Compound, Case, Theory, Remark, Result
alpha-quartz SiO2, "substitutional Fe impurity at the Si site (Fe_Si), spin-polarized, total moment 3 μB at charge state +1 and 4 μB at charge state 0", HISS, this method missed its lab check, ε(1+/0) − E_v 0.72 eV; E_c − ε(1+/0) 8.26 eV
clean amorphous InGaZnO4 surface, "O atom (in CHO2; bonded to C, and to In of the surface) of reacted HCOOH (split into CHO2 (on In and Zn) and H (on O)), coverage 0.86 × 10¹⁴ cm⁻²", HSE06 ΔSCF on r2SCAN+rVV10 geometries, "not checked against measurements; one small patch, and a learned potential made the glass; other products may be lower", O 1s binding energy minus that of O bonded to C in gaseous HCOOH -0.63 eV
amorphous HfO2 with 6.7 OH per nm², "reaction O-[C4H12NSi]* + Hf(MeCp)2Me2 → O-Hf(MeCp)2Me* + [C4H12NSi]Me (Hf(MeCp)2Me2 = dimethylbis(methylcyclopentadienyl)hafnium) at a full inhibitor layer of bis(dimethylamino)dimethylsilane (bound by SiMe2(NMe2)2 + H* → SiC4H12N* + C2H7N; 1.7 per nm²), 1.19 nm² cell, gas at 10 Pa", transition-state theory on r2SCAN+rVV10, "not checked against measurements; crowded by its periodic images; from a constrained structure, not a true saddle; one patch of a glass that a learned potential made; other bonds change too; with estimated vibrations", "log10 of the first-order pre-exponential factor for reaction of the adsorbed species in s⁻¹ at 250 °C 11.3; log10 of the first-order rate constant for reaction of the adsorbed species, in s⁻¹, at 250 °C -23.9"
MoCl5* + AlH2* → MoCl4* + AlH2Cl* on Mo(110), -, harmonic transition-state theory on r2SCAN+rVV10//rev-vdW-DF2, "the same calculation in rev-vdW-DF2 missed its lab check on barriers; only an estimate, as no saddle converged", "log10 of the forward rate coefficient in s⁻¹ per surface site at 200 °C, for unit coverages of the reactants 8.4; log10 of the forward rate coefficient in s⁻¹ per surface site at 300 °C, for unit coverages of the reactants 9.1; log10 of the forward rate coefficient in s⁻¹ per surface site at 400 °C, for unit coverages of the reactants 9.6; log10 of the site-normalized backward rate constant in s⁻¹ at unit coverages, 300 °C -0.5"
CH3CH2NHCH3 on Ru(10-15), -, optB88-vdW//rev-vdW-DF2, the same calculation in rev-vdW-DF2 missed its lab check on binding energies, harmonic Gibbs free energy of adsorption at 10 Pa and 200 °C -0.47 eV; harmonic Gibbs free energy of adsorption at 10 Pa and 300 °C -0.21 eV; harmonic Gibbs free energy of adsorption at 10 Pa and 400 °C 0.06 eV
Σ67 (337)[1-10] symmetric tilt grain boundary in diamond-cubic Si, -, DFT-HSE06, not checked against measurements; a lower structure may exist; may depend on the cell's size, grain boundary energy per unit area 0.610 J m⁻²